compound  symmetry  case  method  magnetic moment [μ_B/atom]  expt.
La₂RuAlO₆  I4/m, no. 87  under biaxial strain of +0.5% in the (001) plane  LDA  0.1  -
AuFe  R-3m  -  PBEsol  1.4  -
Y₃Ni₁₃B₂  P6/mmm, no. 191  pressurized to 4.5 GPa  LDA  0.0  Y3Ni13B2 (phase not stated) at ambient pressure: saturation moment per atom 0.0139 μB (5 K, in 5 T, weak ferromagnetism)
Ni₂PBr  P3m1, no. 156  -  revTPSS  0.2  -
TiMoCo4  F-43m  -  PBE  0.2  -
cubic cobalt zirconium hexafluoride  -  -  r²SCAN  0.4  -
Sc₂MnS₄Cl₂  I4/mmm, no. 139  -  PW91  0.3  -
CuCr2S4  Fd-3m  started as Fd-3m  PBEsol  0.7  saturation moment per atom 0.654 μB (normal spinel)
MnPbF₆  P4/mmm, no. 123  constrained to the HgPbF₆ lattice  PBE  0.5  -
NaRh₃Mn₂O₈  R3m, no. 160  -  r²SCAN  0.6  -
nickel orthogermanate  Fd-3m, no. 227  under biaxial strain of -0.75% in the (001) plane  mBJ  0.6  -
CdNiV₂O₆  P1, no. 1  -  PBE+U  0.4  -
Be₃MnAu₃Cd  R3, no. 146  -  PBE  0.0  -
LaCeH₆  R-3m, no. 166  under biaxial strain of +3% in the (11-20) plane  PBE  0.1  -
Mn₂CoNi  Pmmm, no. 47  pressurized to 4 GPa  PW91  0.0  -
MnFe₂CoNi₁₂  R-3m, no. 166  -  optB88-vdW  1.1  -
ordered Sr₀.₅Ca₀.₅Cr₂O₄  Immm, no. 71  -  PBE+U  0.9  -
Ba₄AgV₃O₁₂  Im-3m, no. 229  -  PBE+U  0.0  -
CoNiCu  P3m1  -0.8% uniaxial strain along [11-20]  PBE  0.7  -
CoAgSnSb  Pmn2₁, no. 31  -  LDA  0.0  -
CsCl-type cobalt monosilicide  -  constrained to the CoAl lattice  MS2  0.5  -
PdNi  R-3m, no. 166  -  revTPSS  0.5  -
Mn₂BiCl  P-6m2, no. 187  -  RPBE  0.0  -
Fe2OSe  Cmmm  -  HSE06  0.0  -